Calculated properties

optB86b-vdW gives a (0001)-oriented surface of hexagonal Mg3YZn3 in No. 176 (11.4 Å thin film) an electron work function of 3.9 eV.

rev-vdW-DF2 gives monoclinic V3PtN in No. 12 a DOS within ~0.2 eV of EF of 0.848 states/eV per atom.